Computed values

hexagonal ScAl2 (P63/mmc), Ta replacing Sc, on 1 of 12 sublattice sites
functional: DFT-LDA
remark: doubtful: it includes the strain energy of another functional's geometry
energy of substitution: 1.02 eV

Rb2SeCl6 (Fm-3m), W substituting for Se, 1 in 4
functional: r²SCAN+D3(BJ)
remark: doubtful: it includes the strain energy of another functional's geometry
energy of substitution: -2.75 eV

Ta2WMoS8 (P3m1), Sb substituting for Ta (site 1 of 2), 1 in 6
functional: optB86b-vdW
remark: doubtful: it includes the strain energy of another functional's geometry
energy of substitution: 4.84 eV

Au2Pd3Sn2 (C2/m), Cd substituting for Au, 1 in 8
functional: DFT-LDA
remark: doubtful: it includes the strain energy of another functional's geometry
energy of substitution: -0.11 eV

Li2O (Fm-3m), Zr substituting for Li, 1 in 32
functional: MACE-MPA-0+D3(BJ) (machine-learned potential)
remark: doubtful
energy of substitution: 2.17 eV

monoclinic Rb4CdZnSn2 (C2/m), Ag replacing Zn, on 1 of 4 sublattice sites
functional: r²SCAN+D3(BJ)-ATM
remark: doubtful: it includes the strain energy of another functional's geometry
energy of substitution: 0.48 eV

tetragonal La2FeIn8 (P4/mmm), Ni replacing Fe, on 1 of 4 sublattice sites
functional: r²SCAN
remark: not the ground state
energy of substitution: -0.97 eV

hexagonal In3GaSe4 (P-6m2), P replacing Se (site 1 of 4), on 1 of 24 sublattice sites
functional: DFT-LDA
remark: doubtful: it includes the strain energy of another functional's geometry
energy of substitution: 1.27 eV

HfSn4SSe9, P replacing Se (site 2 of 9) in a sheet, on 1 of 18 sublattice sites
functional: HSE
remark: doubtful: it includes the strain energy of another functional's geometry
energy of substitution: 2.58 eV

Ba2PtCu (R3m), Rb substituting for Ba (site 1 of 2), 1 in 14
functional: r²SCAN
energy of substitution: 0.99 eV

rhombohedral PtTe (R-3m), P replacing Te, on 1 of 26 sublattice sites
functional: r²SCAN+D3(BJ)
energy of substitution: 0.27 eV

beta-PbO2 (P42/mnm), Nb substituting for Pb, 1 in 8
functional: BEEF-vdW
energy of substitution: -6.54 eV

LaCr6S8 (R-3), Cl substituting for S (3-fold site), 1 in 16
functional: r²SCAN
energy of substitution: -0.26 eV

trigonal Sn2As2Te5 (P-3m1), I replacing Te (next to 3 As), on 1 of 20 sublattice sites
functional: vdW-DF3-opt1
remark: doubtful: it includes the strain energy of another functional's geometry
energy of substitution: -0.12 eV

sulvanite-type Cu3VTe4, Ti replacing vanadium, on 1 of 4 sublattice sites
functional: GGA-PBEsol
energy of substitution: -0.82 eV

monoclinic Li2GeZrSe4 (P2/m), Sb replacing Se (next to 1 Ge, 3 Li and 2 Zr), on 1 of 16 sublattice sites
functional: BLYP
remark: doubtful: it includes the strain energy of another functional's geometry
energy of substitution: 2.59 eV

MgHg2Te3 (Imm2), Zn substituting for Mg, 1 in 5
functional: PET-OMAD-S (machine-learned potential)
energy of substitution: 0.81 eV

Co2FeAl (Fm-3m), Sn substituting for Fe, 1 in 8
functional: r²SCAN
energy of substitution: 1.50 eV

chalcopyrite MgSiAs2, Cu replacing Si, on 1 of 10 sublattice sites
functional: GGA-PBEsol
energy of substitution: 2.26 eV

monoclinic PbCdSn2Se4 (P2/m), Cl replacing Se (next to 1 Cd, 2 Pb and 3 Sn), on 1 of 16 sublattice sites
functional: vdW-DF3-opt2
remark: doubtful: it includes the strain energy of another functional's geometry
energy of substitution: -0.42 eV

monoclinic H2FePO5 (C2/c), Ni replacing Fe, on 1 of 4 sublattice sites
functional: DFT-LDA
remark: not the ground state; doubtful: it includes the strain energy of another functional's geometry
energy of substitution: 1.65 eV

chalcopyrite MgGeP2, Au replacing Ge, on 1 of 8 sublattice sites
functional: TM
remark: doubtful: it includes the strain energy of another functional's geometry
energy of substitution: 2.74 eV

tetragonal LaIr2Ga2 (I4/mmm), Pb replacing Ga, on 1 of 10 sublattice sites
functional: vdW-DF-cx
remark: doubtful: it includes the strain energy of another functional's geometry
energy of substitution: 1.92 eV

D022 Pd3In, Ge replacing In, on 1 of 8 sublattice sites
functional: r²SCAN
energy of substitution: 0.66 eV